First-principles data

We ran PBEsol on BiFe2O6Ti (R3, no. 146) and found that its largest local spin magnetic moment μ_spin is 3.540 Bohr magnetons.